Calculated properties

| Formula | Symmetry | System | Theory | Remark | Result |
|---|---|---|---|---|---|
| tetragonal Cu4MnTe4(001) surface | I-42m | 11.8 Å film | HSE06 | doubtful: it includes the strain energy of another functional's geometry | surface energy σ 0.4 J m-2 |
| orthorhombic iridium monoboride(100) surface | Pnma | 11.5 Å film | HSE06 | - | average DOS within approximately ±0.2 eV of the Fermi level 0.084 states/eV per atom |
| tetragonal Zr2Rh2In | P4/mbm | In_Rh (q = 0) center, 30-atom cell, from the pure elements | BEEF-vdW | doubtful: it includes the strain energy of another functional's geometry | E_form 1.8 eV |
| cubic Ca4H3F5 | P-43m | - | PBEsol | - | conduction-band effective mass 1.51 m_e |
| Ag2Cu5Al5 | P3m1 | neutral Cu-on-Al antisite (site 5 of 5), 48-atom cell, from the pure elements | r²SCAN+rVV10+SOC | doubtful: it includes the strain energy of another functional's geometry | E_form -0.5 eV |
| monoclinic Li3Ba2NbN4(001) surface | C2/c | 19.1 Å film | HSE06 | - | computed minimum vertical band gap 2.383 eV |
| Y4Ag2InGa | R-3m | - | r2SCAN | - | cell parameter a 5.171 angstrom; unit-cell parameter c 25.28 angstrom |
| Ag5Cu2 | I4/mmm | - | EAM (force field) | without LO-TO splitting | top zone-centre optical mode 213 1/cm |
| tetragonal Mn(dca)2 | P4_2/mnm | O_N center (next to 1 C), 1 in 24 | PBEsol | not the ground state; doubtful: the cell isn't fully relaxed | total magnetic moment per cell 19 Bohr magnetons; maximum local spin moment 4.183 Bohr magnetons |
| YNi4Sn6 | I-42m | (001) surface, 4.6 Å film | r2SCAN | - | average DOS within approximately ±0.2 eV of the Fermi level 0.872 states/eV per atom |
| WMo2S3Te3 | Cm | sheet, 1 layer | HSE06+D3(BJ) | - | computed minimum vertical band gap 1.856 eV; hole eff. mass (directional harmonic avg.) 2.842 m_e |
| Ag2Cu3Al8 | Cmmm | - | optB86b-vdW | - | average DOS within approximately ±0.4 eV of the Fermi level 0.258 states/eV per atom |